Calculated properties

Task: estimate the PET-OMat-S (machine-learned potential) result for Hf3TiO8 (space group P-4m2).
Answer: cell volume per atom 11.0 A^3/atom

Task: estimate the PET-OMAD-S (machine-learned potential) result for Sn7Si (space group No. 156).
Answer: compression modulus 43 GPa

Q: What does PBEsol give for GeSi2N4 (space group No. 6) (+1.5% [100] uniaxial strain)?
A: The me* is 0.41 m_e.

Task: estimate the mBJ result for Al2PAs (space group No. 156) ([1-100], [0001] shear strain component = +3.6%).
Answer: harmonic mean of the directional hole effective masses 0.399 m_e

Q: What does Stillinger-Weber (force field) give for Cd6Se5Te (space group P3m1)?
A: The isotropic shear modulus μ (Hill approximation) is 28.13 GPa, the Hill-averaged Young's modulus is 71.21 GPa, the elastic stiffness constant C11 is 88.36 GPa, the elastic stiffness constant C12 is 32.54 GPa, the elastic stiffness constant C13 is 29.58 GPa and the elastic stiffness constant C33 is 95.89 GPa.

Q: What does LDA give for MnGa (space group No. 123) (lattice parameters set to TiGa values)?
A: The computed band gap is 0.00 eV.

Q: What does PBEsol+D3(BJ) give for a 2D slab of gallium monotelluride?
A: The computed band gap is 1.67 eV.

Q: What does PBE give for Ni2Ag3Cu2Ga (space group No. 47) (-3% biaxial strain in (001), no Poisson relaxation) (remark: doubtful)?
A: The elastic strain energy is 25.21 meV per atom and the mean biaxial stress (tension positive) is -9.396 GPa.

Q: What does PW91 give for Ba2ZrPbO6 (space group No. 123) (remark: doubtful: it includes the strain energy of another functional's geometry)?
A: The formation energy is -2.58 eV/atom.

Q: What does MACE-MPA-0 (machine-learned potential) give for NaLi2Sb (space group No. 225) (remark: without LO-TO splitting)?
A: The ω_max(Γ) is 276 cm-1.

Q: What does RPBE give for a 2D slab of nickel monotelluride (ε_biax = +1.2% in plane)?
A: The DOS within ~0.2 eV of EF is 0.925 states/eV per atom.

Q: What does PBE give for HfN (space group P63/mmc) (remark: doubtful: it includes the strain energy of another functional's geometry)?
A: The formation energy is -1.67 eV/atom.
Experimentally, HfN (Fm-3m) has a formation enthalpy of -373.6 kJ/mol, or -1.936 eV/atom (298.15 K).